Simulation summary

Q: What does LAK on r2SCAN geometries give for an In atom (bonded to 5 O; 3.60 Å from the defect) at an O vacancy (charge +2; the missing O was bonded to 1 In, 1 Ga and 2 Zn; nearest metals In at 2.4 Å, Zn at 2.4 Å, Ga at 2.6 Å, Zn at 3.0 Å and Zn at 3.2 Å) in non-crystalline InGaZnO$_4$ formed by cooling at 270 kelvin per picosecond (remark: such values missed their lab check, which had only other elements; a learned potential made the glass; the sign means little, as η is near 1)?
A: The ¹¹⁵In NQCC (C_Q) is 205 MHz.